Simulation summary

formula & symmetry & system & functional & remark & workfunction [eV] & experimental value \\
\hline
(100)-oriented ordered PdGe0.5Si0.5 surface & Pmn21, No. 31 & slab thickness = 3.5 Å & PBE & - & 4.85 & - \\
Si2W & - & (110) thin film, ≈11 Å thick, W → Ta substitution at the outermost W sites & PBE & - & 3.77 & - \\
(100)-oriented BaMg2Pb2 surface & P4/nmm, No. 129 & slab thickness = 9.9 Å & PBEsol & - & 3.52 & - \\
(100)-oriented Cr2Tl surface & I4/mmm, No. 139 & slab thickness = 7.6 Å & vdW-DF-cx & doubtful & 3.87 & - \\
AlB2-type HfB2 & P6/mmm & (11-20) surface, 4.7 Å film & vdW-DF & - & 4.08 & HfB2 (P6/mmm): work function 3.6 eV (298 K) \\
MnFeNi & P3m1 & (11-20) surface, 4.9 Å film & LDA & doubtful & 4.47 & - \\
AsBrZn2 & - & S_As defect in a sheet, 1 out of 9 & LDA & doubtful & 3.39 & - \\
Li2MgAg4Zn & R-3m & (10-10) surface, 6.6 Å film & r2SCAN & - & 3.60 & - \\
FeSi-type RuSi & P213 & (001) surface, 4.7 Å film & PBE & - & 4.57 & - \\
HfZrCN & R3m & (11-20) surface, 4.9 Å film & PBE & - & 3.30 & - \\
(110)-oriented AlCu surface & P4/mmm, No. 123 & slab thickness = 4.1 Å & PBE & - & 4.32 & - \\
RuIr & P4/mmm & (110) surface, 9.6 Å film & PBEsol & - & 5.48 & - \\